First-principles data

r²SCAN predicts that rhombohedral Cs1 F3 Sn1 in R3m has a net magnetic moment μ of 0.00 μB/atom.